Task: estimate the DFT-PBEsol result for Co4ZnIn3 (P4/mmm).
Answer: V/N 13.7 Å³ per atom